Simulation summary

When Ti7B3 (C2/m) is calculated with DFT-r2SCAN, the highest magnetic moment on any atom is 0.79 μB, the saturation magnetisation μ_0M_s is 0.00 T, the absolute spin polarisation at the Fermi level is 0.00 % and the energy advantage of parallel spin alignment over the best alternative arrangement is -34 meV per magnetic atom.

We ran r2SCAN+U on Co1 O4 Zn3 (P3m1, #156) and found that its highest magnetic moment on any atom is 2.46 μB, its saturation magnetisation μ_0M_s is 0.00 T and its energy advantage of parallel spin alignment over the best alternative arrangement is -46 meV per magnetic atom.

We ran r2SCAN+U on Ge1 Ni1 O3 (Pna21, #33) and found that its highest magnetic moment on any atom is 1.69 μB, its saturation magnetisation μ_0M_s is 0.00 T and its energy advantage of parallel spin alignment over the best alternative arrangement is -3.1 meV per magnetic atom.

When B1 Co2 Ni4 (Pbcm, #57) is calculated with DFT-r2SCAN, the highest magnetic moment on any atom is 2.06 μB, the saturation magnetisation μ_0M_s is 0.00 T, the absolute spin polarisation at the Fermi level is 0.00 % and the energy advantage of parallel spin alignment over the best alternative arrangement is -10 meV per magnetic atom.

When C3 Cr1 O6 (P-1, #2) is calculated with r2SCAN+U+rVV10 (remark: the magnetic order is undecided), the highest magnetic moment on any atom is 2.37 μB, the saturation magnetisation μ_0M_s is 0.00 T and the energy advantage of parallel spin alignment over the best alternative arrangement is -2 meV per magnetic atom.

We ran r2SCAN+U+rVV10 on CrSnF7 (C2221) and found that its highest magnetic moment on any atom is 2.40 μB, its saturation magnetisation μ_0M_s is 0.00 T and its energy advantage of parallel spin alignment over the best alternative arrangement is -10 meV per magnetic atom.

When Ca3RuO5 (P212121) is calculated with DFT-r2SCAN, the highest magnetic moment on any atom is 1.10 μB, the saturation magnetisation μ_0M_s is 0.00 T and the energy advantage of parallel spin alignment over the best alternative arrangement is -2 meV per magnetic atom.

When Ca6 Mn7 Na1 Te14 (P-3, #147) is calculated with DFT-r2SCAN, the highest magnetic moment on any atom is 4.54 μB, the saturation magnetisation μ_0M_s is 0.35 T, the absolute spin polarisation at the Fermi level is 99 % and the energy advantage of parallel spin alignment over the best alternative arrangement is -11 meV per magnetic atom.

When CuMn2InO4 (P-3m1) is calculated with r2SCAN+U, the highest magnetic moment on any atom is 3.98 μB, the saturation magnetisation μ_0M_s is 0.00 T and the energy advantage of parallel spin alignment over the best alternative arrangement is -102 meV per magnetic atom.

When Ni2 O5 Zn2 (R-3m, #166) is calculated with r2SCAN+U, the highest magnetic moment on any atom is 1.66 μB, the saturation magnetisation μ_0M_s is 0.00 T and the energy advantage of parallel spin alignment over the best alternative arrangement is -12.3 meV per magnetic atom.

We ran DFT-r2SCAN on CoPb (P-3) (remark: the magnetic order is undecided) and found that its highest magnetic moment on any atom is 1.90 μB, its saturation magnetisation μ_0M_s is 0.46 T, its absolute spin polarisation at the Fermi level is 35 % and its energy advantage of parallel spin alignment over the best alternative arrangement is 1 meV per magnetic atom.

We ran DFT-r2SCAN on Al16 Co2 Fe2 Mg1 Nb3 (P4/mmm, #123) and found that its highest magnetic moment on any atom is 0.89 μB, its saturation magnetisation μ_0M_s is 0.00 T and its absolute spin polarisation at the Fermi level is 0.00 %.

We ran DFT-r2SCAN on Cr1 Rh1 Sn2 (P21, #4) and found that its highest magnetic moment on any atom is 3.40 μB, its saturation magnetisation μ_0M_s is 0.00 T, its absolute spin polarisation at the Fermi level is 0.00 % and its energy advantage of parallel spin alignment over the best alternative arrangement is -11 meV per magnetic atom.

We ran DFT-r2SCAN on SrCu2O3 (I41/amd) and found that its highest magnetic moment on any atom is 0.58 μB, its saturation magnetisation μ_0M_s is 0.00 T and its energy advantage of parallel spin alignment over the best alternative arrangement is -41 meV per magnetic atom.

We ran DFT-r2SCAN on MgVCrCuZnSn (P1) (remark: the magnetic order is undecided) and found that its highest magnetic moment on any atom is 3.14 μB, its saturation magnetisation μ_0M_s is 0.00 T, its absolute spin polarisation at the Fermi level is 0.00 % and its energy advantage of parallel spin alignment over the best alternative arrangement is -308 meV per magnetic atom.

When AcCuO3 (Pm-3m) is calculated with r2SCAN+U, the highest magnetic moment on any atom is 0.75 μB, the saturation magnetisation μ_0M_s is 0.00 T and the energy advantage of parallel spin alignment over the best alternative arrangement is -119 meV per magnetic atom.

When Ir1 Mn1 Pt1 (P4mm, #99) is calculated with DFT-r2SCAN, the highest magnetic moment on any atom is 3.89 μB, the saturation magnetisation μ_0M_s is 0.00 T, the absolute spin polarisation at the Fermi level is 0.00 % and the energy advantage of parallel spin alignment over the best alternative arrangement is -191 meV per magnetic atom.

When F1 Mg2 Se4 V1 (P21/m, #11) is calculated with r2SCAN+rVV10 (remark: the magnetic order is undecided), the highest magnetic moment on any atom is 1.83 μB, the saturation magnetisation μ_0M_s is 0.00 T, the absolute spin polarisation at the Fermi level is 0.00 % and the energy advantage of parallel spin alignment over the best alternative arrangement is -1 meV per magnetic atom.

We ran DFT-r2SCAN on Sc6 Si1 (P-3m1, #164) (remark: the magnetic order is undecided) and found that its highest magnetic moment on any atom is 0.42 μB, its saturation magnetisation μ_0M_s is 0.07 T, its absolute spin polarisation at the Fermi level is 3 % and its energy advantage of parallel spin alignment over the best alternative arrangement is 0.0 meV per magnetic atom.

We ran DFT-r2SCAN on As1 C2 Cr4 Ga1 (P63/mmc, #194) and found that its highest magnetic moment on any atom is 1.97 μB, its saturation magnetisation μ_0M_s is 0.01 T, its absolute spin polarisation at the Fermi level is 56 % and its energy advantage of parallel spin alignment over the best alternative arrangement is -118 meV per magnetic atom.

When CoGaNbO6 (Pnc2) is calculated with r2SCAN+U, the highest magnetic moment on any atom is 0.39 μB, the saturation magnetisation μ_0M_s is 0.13 T, the absolute spin polarisation at the Fermi level is 100 % and the energy advantage of parallel spin alignment over the best alternative arrangement is 59.2 meV per magnetic atom.

Measurements on SrCrO3 (tetragonal perovskite, P4/mmm) find an ordered moment of 0.8 μB (for Cr, minority tetragonal phase). We ran DFT-r2SCAN on cubic perovskite SrCrO3 (Pm-3m) and found that its highest magnetic moment on any atom is 1.59 μB, its saturation magnetisation μ_0M_s is 0.00 T, its absolute spin polarisation at the Fermi level is 0.00 % and its energy advantage of parallel spin alignment over the best alternative arrangement is -79 meV per magnetic atom.

We ran DFT-r2SCAN on Co1 N4 Ta1 Zn3 (Pnma, #62) and found that its highest magnetic moment on any atom is 1.71 μB, its saturation magnetisation μ_0M_s is 0.00 T and its energy advantage of parallel spin alignment over the best alternative arrangement is -1 meV per magnetic atom.

We ran r2SCAN+rVV10 on ZnAu3GaSe4 (P2/m) (remark: the magnetic order is undecided) and found that its highest magnetic moment on any atom is 0.06 μB, its saturation magnetisation μ_0M_s is 0.01 T and its absolute spin polarisation at the Fermi level is 11 %.